We ran DFT-PBEsol on the (11-20) surface of Hf3ZrN4 (R-3m) (4.8 Å film) and found that its electronic density of states near the Fermi level (within about 0.2 eV) is 0.639 states/eV per atom.